Simulation summary

With PBEsol, we obtain for β-HfMo2O8 (C2/c) a theoretical bandgap of 2.93 eV.
In the lab, AgGaTe2 (I-42d) shows a band gap of 1.32 eV (chalcopyrite, 300 K). Calculations on AgGaTe2 (I-42d) with rev-vdW-DF2 yield a theoretical bandgap of 0.15 eV.
When unstrained PdSi (B31, Pnma) is measured, the band gap is 0 eV (a metal, no gap). With LDA, we obtain for PdSi (P213) (same cell size and shape as PdGa) a theoretical bandgap of 0.00 eV.
Calculations on ordered Ga0.2Al0.8N (Immm) (+1.5% [010] uniaxial strain) with HSE06 yield a theoretical bandgap of 4.41 eV.
With GW (G0W0@r²SCAN), we obtain for B3As2Sb (P3m1) (ε_biax = -0.75% in the (10-10) plane) a theoretical bandgap of 1.27 eV.
Calculations on Mg4GeS5 (I4) with WC yield a theoretical bandgap of 1.30 eV.
Calculations on InGa2PAs2 (I-4m2) with r²SCAN+D3(BJ) yield a theoretical bandgap of 0.85 eV.
With HSE06, we obtain for Cd4As3P5 (P2) a theoretical bandgap of 1.26 eV.
Calculations on BaAg2As2 (I4/mmm) (on the lattice of BaAg2Si2) with HSE06 yield a theoretical bandgap of 0.00 eV.
With HISS, we obtain for BiRhF6 (R-3) a theoretical bandgap of 4.86 eV.
Calculations on ordered In0.25Ga0.25Al0.5N (Cm) with HSE06 yield a theoretical bandgap of 2.94 eV.
With PBEsol, we obtain for Cs2Sr2AsBi (P4mm) a theoretical bandgap of 0.90 eV.
With HSE06, we obtain for V3W2 (Fmmm) a theoretical bandgap of 0.00 eV.
Calculations on Ca4AsTe2Cl (I4/mmm) with r²SCAN50 yield a theoretical bandgap of 4.58 eV.
With HSE06, we obtain for GeSbTe3 (R3m) (-0.8% [1-100] uniaxial strain) a theoretical bandgap of 0.00 eV.
Calculations on Cs2Cd2F4BrCl (I4mm) with WC yield a theoretical bandgap of 2.95 eV.